Q: What does HSE06 hybrid DFT give for interstitial H near the interface of amorphous SiO2 on amorphous InGaZnO4 (0.3 Å into the amorphous SiO2 from interface 2, bonded to 1 O at charge +1, bonded to 1 In + 1 Zn at charge -1) (remark: one site in one model; one charge is only metastable; the H stays a proton, with its electrons on the stack's own atoms; a charge may be bound only by the small cell; this method missed its lab check; includes rebonding)?
A: The vertical level above valence band of amorphous InGaZnO4 (charge -1 to 0) is 0.10 eV, the relaxation energy after the vertical transition (charge -1 to 0) is 3.26 eV and the mass-weighted displacement ΔQ between the charge states (0/-1) is 10.9 amu^½ Å.

Task: estimate the DD-PBE0 result for interstitial H in amorphous In-Zn oxide (In:Zn = 1:2) (remark: a learned potential made the glass; leaves out levels buried in the valence band; some of its traps are shallow in r2SCAN, and may ionise in a larger cell).
Answer: standard deviation over sites of the filled Kohn-Sham level of H (charge -1) 0.26 eV

Task: estimate the r2SCAN+rVV10 result for Bi6 cluster on Ti(0001) (lowest form found, unreacted with the surface) (remark: this method missed its lab check; a larger cell may hold a lower, longer shape; the slab's magnetism may be an artefact).
Answer: binding energy per atom against isolated adatoms (positive if bound) -0.05 eV, energy to detach one atom as an isolated adatom -0.26 eV and binding energy per atom against free atoms (positive if bound) 4.04 eV

Q: What does scalar-relativistic r2SCAN give for the isolated neutral Ca–Cr diatomic system (lowest electronic state found, spin-unrestricted)?
A: The expectation value of S² (0.2 Å apart) is 0.00, the expectation value of S² (0.25 Å apart) is 0.00, the expectation value of S² (0.3 Å apart) is 0.00, the expectation value of S² (0.35 Å apart) is 0.00, the expectation value of S² (0.4 Å apart) is 0.00 and the expectation value of S² (0.45 Å apart) is 0.00.

Q: What does r2SCAN + harmonic transition-state theory give for a threefold-coordinated Si atom with three O neighbors and a dangling bond in the vicinity of the nitrided-SiO₂/Si(001) interface (5.8 Å into the amorphous SiO2 from interface 1, total charge 0, reaction: Si-H → bare Si + H on a nearby anion) (remark: one path at one site in one model; only H's modes are counted; no tunnelling; the same calculation in HSE06 missed its lab check)?
A: The kinetic isotope effect on the forward rate, hydrogen over deuterium (at 125 °C) is 2.3, the kinetic isotope effect on the forward rate, hydrogen over deuterium (at 400 °C) is 1.8, the kinetic isotope effect on the reverse rate, hydrogen over deuterium (at 125 °C) is 4.1 and the kinetic isotope effect on the reverse rate, hydrogen over deuterium (at 400 °C) is 2.5.

Q: What does HSE06 hybrid DFT give for nitrogen substituting for oxygen adjacent to nitrogen substituting for oxygen in IGZO (InGaZnO₄) (space group P2/m) (Ga and Zn ordered in rows, charge +3, spin 1/2, on the O site with 2 Ga and 2 Zn at a mean 1.99 Å and the O site with 1 Ga and 3 In at a mean 2.15 Å, about Cs symmetry, nucleus: N with 1 N at 1.18 Å and 1 Ga at 1.98 Å, part of the defect, 1.18 Å from the atom with the most spin)?
A: The net p spin on the atom (in its PAW sphere) is 0.169 electrons.

Task: estimate the r2SCAN+rVV10 result for the ML HfSe₂/ML In₂S₃ vdW heterostructure (In₂S₃ in the polar α-In₂Se₃ phase) (1×1 on 1×1 cells, the polar layer strained to fit, the polar layer's dipole away from HfSe2, which lies on its sixfold side) (remark: not checked against measurements).
Answer: valence band maximum relative to the vacuum above (at Γ) -5.912 eV, share of the valence band maximum on layer 1 from the bottom 0.00 %, share of the valence band maximum on layer 2 from the bottom 100 %, conduction band minimum relative to the vacuum above (at Γ) -5.458 eV, share of the conduction band minimum on layer 1 from the bottom 96 % and share of the conduction band minimum on layer 2 from the bottom 4 %

Q: What does r2SCAN ΔSCF on HSE06 geometries give for a Ga atom (bonded to 1 O at 1.93 Å and 3 As at 2.43 to 2.61 Å; bonded to the added O; 2.1 Å into the In0.5Ga0.5As from the interface) at O on As's site with added H (charge +2; 3.0 Å into the In0.5Ga0.5As from the interface) in a stack of As-terminated In₀.₅Ga₀.₅As(001)/Al₂O₃ heterostructure (remark: atoms' shifts narrowly missed their lab check; one small model of the interface; the alloy is an ordered stand-in; a final state kept from drawing electrons into an empty level)?
A: The core-level Ga 2p binding-energy shift (relative to the mean line inside the In0.5Ga0.5As without the defect) is 0.98 eV.

Q: What does DD-r2SCAN give for a hydrogen interstitial in hexagonal gallium nitride (in its lowest form at each charge) (remark: not checked against measurements)?
A: The relaxation volume (charge -1, Fermi level at the valence band top) is 3.9 Å³, the relaxation volume (charge -1, Fermi level at the conduction band bottom) is -2.1 Å³, the slope of the formation energy with tensile biaxial strain in the (001) plane (charge -1, Fermi level at the valence band top) is -11 meV/% and the slope of the formation energy with tensile strain under uniaxial stress along [100] (charge -1, Fermi level at the valence band top) is -4 meV/%.

Task: estimate the rev-vdW-DF2 result for the reaction Ti(N(CH3)2)4* → Ti(N(CH3)2)3* + N(CH3)2* on Si-terminated C54-TiSi2(111) precovered with 8.8 Cl per nm² (1.82 nm² cell) (remark: this method missed its lab check on clean surfaces' barriers; the surface itself rearranges; the layer rearranges into a higher form than its reference, and a lower one may exist; may include a further rebuilding of the surface; the clean surface was searched harder than the layer; only an estimate, as no saddle converged; it binds differently on the clean surface).
Answer: energy of the transition state less that on the clean surface, both relative to the gas 1.55 eV

Task: estimate the harmonic transition-state theory on rev-vdW-DF2 result for cleavage of hydrogen from surface-bound CH₂CH, with CH₂C and H both staying adsorbed, on Al₃Ti(110) terminated by aluminum (remark: this method missed its lab check on barriers).
Answer: log10 of the forward rate constant in s⁻¹ (200 °C) 9.8, log10 of the forward rate constant in s⁻¹ (300 °C) 10.4, log10 of the forward rate constant in s⁻¹ (400 °C) 10.9 and log10 of the backward rate constant in s⁻¹ (300 °C, per site at unit coverages) 9.7

Q: What does r2SCAN+rVV10 give for trimethyl(pyrrolidino)silane adsorbed on amorphous SiO2 with 4.1 Si-CH3 per nm² (coverage 0.69 per nm², intact) (remark: one small patch, and a learned potential made the glass)?
A: The net Bader charge on the adsorbate is 0.02 e and the vacuum level shift on adsorption is 0.00 eV.